DFT results

According to r2SCAN, Ta₂Cr₄C₃As₃ (space group C2/c) has an average Bader volume of Ta of 12.0 Å^3, an average Bader volume of Cr of 9.3 Å^3, an average Bader volume of C of 11.7 Å^3 and an average Bader volume of As of 19.4 Å^3.
At the r2SCAN level, Ca₄LaZn₅ (space group P4/mmm) shows an average Bader volume of Ca of 15.5 Å^3, an average Bader volume of La of 25.6 Å^3 and an average Bader volume of Zn of 32.2 Å^3.
At the r2SCAN level, CaSc₂Ni₉ (space group R-3m) shows an average Bader volume of Ca of 11.9 Å^3, an average Bader volume of Sc of 10.7 Å^3 and an average Bader volume of Ni of 14.0 Å^3.
At the r2SCAN+rVV10 level, Mg₃In₂I₈ (space group C2/m) shows an average Bader volume of Mg of 6.6 Å^3, an average Bader volume of In of 33.2 Å^3 and an average Bader volume of I of 49.6 Å^3.
According to r2SCAN, CrFeRuSi (space group F-43m) has an average Bader volume of Cr of 9.0 Å^3, an average Bader volume of Fe of 11.2 Å^3, an average Bader volume of Ru of 15.9 Å^3 and an average Bader volume of Si of 11.2 Å^3.
At the r2SCAN+U level, Ca₂NbMoO₆ (space group P2₁/c) shows an average Bader volume of Ca of 11.6 Å^3, an average Bader volume of Nb of 8.8 Å^3, an average Bader volume of Mo of 12.1 Å^3 and an average Bader volume of O of 13.1 Å^3.
According to r2SCAN, RhZn2Ga (space group P63/mmc) has an average Bader volume of Rh of 18.8 Å^3, an average Bader volume of Zn of 13.6 Å^3 and an average Bader volume of Ga of 14.4 Å^3.
According to r2SCAN+U, Ca₂W₃O₈ (space group Cm) has an average Bader volume of Ca of 12.3 Å^3, an average Bader volume of W of 10.4 Å^3 and an average Bader volume of O of 13.5 Å^3.
According to r2SCAN, Na₃RuO₅ (space group P3₁21) has an average Bader volume of Na of 8.4 Å^3, an average Bader volume of Ru of 10.4 Å^3 and an average Bader volume of O of 16.1 Å^3.
According to r2SCAN+rVV10, K3YPu2Se6 (space group C2/m) has an average Bader volume of K of 21.4 Å^3, an average Bader volume of Y of 15.5 Å^3, an average Bader volume of Pu of 21.8 Å^3 and an average Bader volume of Se of 38.5 Å^3.
At the r2SCAN level, U₂AsN₂ (space group P-3m1) shows an average Bader volume of U of 17.9 Å^3, an average Bader volume of As of 25.7 Å^3 and an average Bader volume of N of 12.7 Å^3.
At the r2SCAN level, Pd3Ag2Sn (space group Cmmm) shows an average Bader volume of Pd of 17.0 Å^3, an average Bader volume of Ag of 16.0 Å^3 and an average Bader volume of Sn of 16.2 Å^3.
At the r2SCAN level, SrCa₂(TeO₃)₃ (space group P2₁) shows an average Bader volume of Sr of 16.5 Å^3, an average Bader volume of Ca of 12.2 Å^3, an average Bader volume of Te of 24.5 Å^3 and an average Bader volume of O of 16.8 Å^3.
According to r2SCAN, SrSi(AsO₄)₂ (space group C2/m) has an average Bader volume of Sr of 17.6 Å^3, an average Bader volume of Si of 2.5 Å^3, an average Bader volume of As of 7.5 Å^3 and an average Bader volume of O of 14.3 Å^3.
According to r2SCAN, NdPS₄ (space group I4₁/acd) has an average Bader volume of Nd of 19.3 Å^3, an average Bader volume of P of 10.0 Å^3 and an average Bader volume of S of 29.1 Å^3.
At the r2SCAN level, Dy₂Pt₉Ge₃ (space group C2/c) shows an average Bader volume of Dy of 14.2 Å^3, an average Bader volume of Pt of 18.8 Å^3 and an average Bader volume of Ge of 12.0 Å^3.
According to r2SCAN, Ti2CuGe2 (space group C2/m) has an average Bader volume of Ti of 11.4 Å^3, an average Bader volume of Cu of 14.0 Å^3 and an average Bader volume of Ge of 19.4 Å^3.
At the r2SCAN level, TaRu (space group Pmma) shows an average Bader volume of Ta of 13.4 Å^3 and an average Bader volume of Ru of 18.0 Å^3.
According to r2SCAN+U+rVV10, dichromium pentoxide (Cr₂O₅) (space group P-1) has an average Bader volume of Cr of 7.4 Å^3 and an average Bader volume of O of 15.2 Å^3.
According to r2SCAN, TiPd₆Au₅ (space group Cmmm) has an average Bader volume of Ti of 9.5 Å^3, an average Bader volume of Pd of 15.6 Å^3 and an average Bader volume of Au of 17.6 Å^3.
At the r2SCAN+rVV10 level, YMg₂Sb₂ (space group P-3m1) shows an average Bader volume of Y of 18.5 Å^3, an average Bader volume of Mg of 7.3 Å^3 and an average Bader volume of Sb of 50.5 Å^3.
At the r2SCAN level, LiCmTiO₄ (space group P4/nmm) shows an average Bader volume of Li of 3.1 Å^3, an average Bader volume of Cm of 16.4 Å^3, an average Bader volume of Ti of 7.1 Å^3 and an average Bader volume of O of 14.1 Å^3.
According to r2SCAN+U+rVV10, Tl₂SrFeCl₆ (space group P2₁/c) has an average Bader volume of Tl of 31.2 Å^3, an average Bader volume of Sr of 18.1 Å^3, an average Bader volume of Fe of 10.9 Å^3 and an average Bader volume of Cl of 30.6 Å^3.
According to r2SCAN, Y₄RhGa₃ (space group Pmm2) has an average Bader volume of Y of 17.6 Å^3, an average Bader volume of Rh of 30.4 Å^3 and an average Bader volume of Ga of 28.3 Å^3.
At the r2SCAN level, Pt₆Cu₅Si (space group Cmmm) shows an average Bader volume of Pt of 17.1 Å^3, an average Bader volume of Cu of 10.0 Å^3 and an average Bader volume of Si of 8.7 Å^3.
At the r2SCAN level, W₂MnB₂ (space group P4/mbm) shows an average Bader volume of W of 13.1 Å^3, an average Bader volume of Mn of 9.6 Å^3 and an average Bader volume of B of 8.7 Å^3.
According to r2SCAN, Ca₂Mg₃Pd (space group R-3m) has an average Bader volume of Ca of 16.8 Å^3, an average Bader volume of Mg of 18.2 Å^3 and an average Bader volume of Pd of 59.2 Å^3.
According to r2SCAN, SrCu₂Se₂ (space group P-3m1) has an average Bader volume of Sr of 18.3 Å^3, an average Bader volume of Cu of 15.1 Å^3 and an average Bader volume of Se of 28.3 Å^3.
At the r2SCAN level, Ca₂Cu₅Zn₁₂ (space group R-3m) shows an average Bader volume of Ca of 13.7 Å^3, an average Bader volume of Cu of 13.9 Å^3 and an average Bader volume of Zn of 15.7 Å^3.
At the r2SCAN level, La3Ta2P2N4 (space group I4/mmm) shows an average Bader volume of La of 19.2 Å^3, an average Bader volume of Ta of 12.9 Å^3, an average Bader volume of P of 26.8 Å^3 and an average Bader volume of N of 13.5 Å^3.
At the r2SCAN level, Np₂N (space group P-3m1) shows an average Bader volume of Np of 16.2 Å^3 and an average Bader volume of N of 10.8 Å^3.
According to r2SCAN, Mo₂CoB₂ (space group P4/mbm) has an average Bader volume of Mo of 12.2 Å^3, an average Bader volume of Co of 10.4 Å^3 and an average Bader volume of B of 8.3 Å^3.